crystal  space group  functional  atomic volume [Å3/atom]
In3AlAs4  #215  r2SCAN+rVV10  26.6